Computed values

tetragonal Th2SbN2 (I4/mmm), under biaxial strain of -2% in the (001) plane / r2SCAN+SOC / N(E) within ~0.2 eV of EF 0.183 states/eV per atom / strain energy per atom 11.43 meV atom⁻¹ / mean in-plane stress (negative in compression) -4.133 GPa